Task: estimate the PW6B95-D3(BJ)//ωB97X-D3(BJ) result for the gas-phase reaction HfCp2Cl2 + SiH3OSiOSiH3 → Hf(SiCl(OSiH3)2)Cp2Cl (second reactant: a molecular model of a twofold Si, which is a silylene; surface modeled: silica) (remark: not checked against measurements).
Answer: heat of reaction ΔH at 298 K -110.5 kJ mol⁻¹

Task: estimate the r2SCAN meta-GGA result for B19 IrMo (structure optimized with r2SCAN, axes chosen so that c > a > b).
Answer: ρλ along the a axis at constant λ 6.41 ×10⁻¹⁶ Ω m², ρλ along the b axis at constant λ 6.12 ×10⁻¹⁶ Ω m², product of bulk resistivity and electron mean free path for current along c, with constant mean free path 8.36 ×10⁻¹⁶ Ω m² and ρ0λ from the directionally averaged conductivity in the constant-mean-free-path approximation 6.84 ×10⁻¹⁶ Ω m²